Crystal  Space group  Case  Functional  Remark  Result
Ir2MnHf3  No. 123  -  HSE03  -  density of states within about 0.2 eV of the Fermi level 0.404 states/eV per atom
FeIr2  C2/m  (001) surface, 12.1 Å film  PBEsol  not the ground state  density of states within about 0.2 eV of the Fermi level 1.274 states/eV per atom; spin polarisation near the Fermi level -0.41 %; largest spin moment on one atom 2.672 μB
La2CaP(11-20) surface  No. 166  8.0 Å thin film  r²SCAN  -  density of states within about 0.2 eV of the Fermi level 1.183 states/eV per atom
AuMg2BaSi(100) surface  No. 107  9.1 Å thin film  optB88-vdW  -  density of states within about 0.2 eV of the Fermi level 0.487 states/eV per atom
MnAgZn  P4/nmm  (110) surface, 7.9 Å film  PBEsol  -  density of states within about 0.2 eV of the Fermi level 0.777 states/eV per atom
BiZrHfSb(11-20) surface  No. 164  8.2 Å thin film  r²SCAN  -  density of states within about 0.2 eV of the Fermi level 0.685 states/eV per atom
NbNiP2  No. 194  -  r²SCAN+rVV10  -  density of states within about 0.2 eV of the Fermi level 0.402 states/eV per atom
Al2InTi3(101) surface  No. 123  8.4 Å thin film  rev-vdW-DF2  -  density of states within about 0.2 eV of the Fermi level 1.120 states/eV per atom